formula  symmetry  case  functional  result
HfTa2O6  P-3m1  on the lattice of HfZr2O6  PBE  mean NN distance 2.194 Å; average Ta-site bond length (8 nearest neighbors) 2.197 Å
Ni2Co2Zr3Si5  Pmm2  -  MACE-MPA-0 (machine-learned potential)  min. optical phonon freq. at Γ (imag. as negative) 58.67 cm^-1